reaction Ru(EtCp)2* → Ru(cyclo[C(CHCH3)CHCHCHCH])(EtCp)* + H* on Al-terminated RuAl(100) precovered with 1.2 (EtCp) per nm², 1.61 nm² of surface per periodic cell
functional: RPBE//rev-vdW-DF2
remark: the layer rearranges into a higher form than its reference, and a lower one may exist; the search may have missed a lower arrangement of the layer
saddle-point energy with respect to the gaseous reactant: 2.80 eV
transition-state destabilization relative to the clean surface, both energies referenced to the gas (positive = less stable): 0.98 eV

aqueous-phase [Sn(C$_2$H$_9$N$_2$)(OH)(H$_2$O)$_2$]2+, seesaw, singlet, ligand bound by 1 amine N, protonated at amine N; ligand, in any protonation state: ethylenediamine
functional: B3LYP-D4/C-PCM with 12 explicit outer waters
d$_{av}$(Sn–N_amine): 2.355 Å
average Sn–OH bond length: 2.114 Å
mean bond length ⟨Sn–O$_w$⟩: 2.539 Å
count of donated hydrogen bonds to outer-sphere water: 7
number of hydrogen bonds accepted from outer-sphere water molecules: 2